{"compound": "(11-20) Nb₄SnC₂S surface", "space_group": "P-6m2", "system": "thickness t = 6.5 Å", "method": "HISS", "remark": "doubtful: it includes the strain energy of another functional's geometry", "surface energy [J/m²]": 2.22}
{"compound": "(010) Sc₇Co₂S₂ surface", "space_group": "Imm2", "system": "thickness t = 13.5 Å", "method": "PET-OMat-S (machine-learned potential)", "surface energy [J/m²]": 1.67}
{"compound": "(101) Mg₄GaSn surface", "space_group": "P4/mmm", "system": "thickness t = 11.4 Å", "method": "r²SCAN+D3(BJ)-ATM", "surface energy [J/m²]": 0.73}
{"compound": "(11-20) SrIrCuZn surface", "space_group": "R3m", "system": "thickness t = 10.7 Å", "method": "r2SCAN", "surface energy [J/m²]": 1.14}
{"compound": "(111) SrTl₃ surface", "space_group": "Pm-3m", "system": "thickness t = 16.9 Å", "method": "r²SCAN+SOC", "surface energy [J/m²]": 0.42}
{"compound": "(001) Nb₂Ni₇ surface", "space_group": "C2/m", "system": "thickness t = 5.9 Å", "method": "r2SCAN", "surface energy [J/m²]": 2.65}
{"compound": "Sn6S2SeTe3", "space_group": "C2/m", "system": "(010) surface, 19.3 Å film", "method": "LDA", "remark": "doubtful: it includes the strain energy of another functional's geometry", "surface energy [J/m²]": 0.48}
{"compound": "NbCuAl", "space_group": "I4mm", "system": "(100) surface, 5.7 Å film", "method": "r2SCAN", "surface energy [J/m²]": 2.29}